We ran DD-PBE0 on HSE06 geometries on a titanium substitutional on tin (TiSn) in cassiterite (tin dioxide) (charge +1, spin 1/2, about C2v symmetry, nucleus: Sn with 6 O at 2.05 to 2.09 Å, 4.83 Å from the atom with the most spin, mean of 4 alike) (remark: the isotropic part lacks core polarization) and found that its isotropic ¹¹⁹Sn hyperfine coupling a is 13.3 MHz and its axial ¹¹⁹Sn hyperfine coupling b (A∥ = a + 2b) is -0.69 MHz.